Relaxed structures from a DFT study of the reaction SiH3CH3* → SiH2CH3* + H* on Si-terminated C54-TiSi2(111) precovered with 8.8 Br per nm²

They can include metastable forms and reference structures, such as a clean host or a free molecule. Learned potentials proposed many of the starting structures, and made any amorphous part.

A slab (Br12Si48Ti24), relaxed in rev-vdW-DF2 with the first 30 atoms held:
84
Lattice="11.8869 0 0 -3.2621 11.4608 0 0 0 25" pbc="T T F"
Si 0.07 2.651 6
Si 6.014 2.651 6
Si 2.945 6.471 6
Si 8.889 6.471 6
Si -0.123 10.292 6
Si 5.82 10.292 6
Si 3.042 1.896 6.934
Si 8.986 1.896 6.934
Si -0.026 5.716 6.934
Si 5.917 5.716 6.934
Si 2.849 9.536 6.934
Si 8.792 9.536 6.934
Ti 5.072 0.384 7.256
Ti 11.016 0.384 7.256
Ti 2.004 4.204 7.256
Ti 7.947 4.204 7.256
Ti -1.065 8.024 7.256
Ti 4.879 8.024 7.256
Ti -0.968 3.448 8.19
Ti 4.975 3.448 8.19
Ti 1.907 7.269 8.19
Ti 7.85 7.269 8.19
Ti -1.162 11.089 8.19
Ti 4.782 11.089 8.19
Si 1.062 1.936 8.512
Si 7.005 1.936 8.512
Si 3.937 5.757 8.512
Si 9.88 5.757 8.512
Si 0.868 9.577 8.512
Si 6.812 9.577 8.512
Si 3.987 1.219 9.427
Si 6.847 5.021 9.428
Si -2.144 8.863 9.434
Si 3.839 8.864 9.43
Si 9.963 1.182 9.453
Si 0.902 5.027 9.456
Si 8.809 3.439 9.7
Si 2.912 3.472 9.702
Si -0.199 7.319 9.651
Si 5.812 7.298 9.709
Si 2.692 11.106 9.69
Si 8.702 11.078 9.739
Si 2.914 6.564 10.509
Si -0.052 2.696 10.586
Si 8.803 6.454 10.554
Si 5.894 2.678 10.678
Si 5.873 10.323 10.779
Si -0.144 10.361 10.765
Ti 7.902 1.109 10.97
Ti 1.979 1.223 11.04
Ti 4.846 5.011 11.03
Ti 1.851 8.812 11.094
Ti -1.065 4.987 11.223
Ti 7.868 8.726 11.194
Ti 4.95 0.446 11.911
Ti 1.807 4.204 11.888
Si 0.903 6.596 11.903
Ti -1.215 7.947 11.924
Si 3.754 10.225 11.886
Ti 10.975 0.385 11.956
Ti 7.804 4.129 11.976
Ti 4.834 7.937 11.989
Si 9.786 2.583 12.096
Si 3.867 2.736 12.144
Si 6.815 6.421 12.096
Si -2.128 10.381 12.121
Si 3.17 6.243 12.884
Si 8.977 6.348 13.13
Si 0.678 1.961 13.231
Si 5.663 3.615 13.3
Br 6.982 0.483 13.551
Si 1.445 9.143 13.594
Br -0.061 4.308 13.702
Si 7.69 9.337 13.7
Br 0.411 11.228 14.194
Br 8.761 3.119 14.288
Br 6.743 11.455 14.325
Br -0.321 7.799 14.442
Br 5.68 8.117 14.496
Br 1.306 1.804 15.424
Br 5.135 4.27 15.422
Br 8.821 6.169 15.447
Br 2.646 9.007 15.54
Br 8.979 9.544 15.583
